Calculated properties

DFT (PBEsol) run on WZnAl₂ (I4̄m2), (001)-plane biaxial strain: -2% finished: volume = 14.0 Å³ per atom
SCAN+rVV10 run on LuRhPtAu (Pmmm) finished: heat of formation = -0.93 eV/atom
HSE06 hybrid DFT run on Ag2ZnSnS4 (I-42m), -1% biaxial strain in the (110) plane finished: volume = 23.0 Å³ per atom
DFT-LDA run on WRuN (C2/m) (remark: doubtful: it includes the strain energy of another functional's geometry) finished: heat of formation = -0.30 eV/atom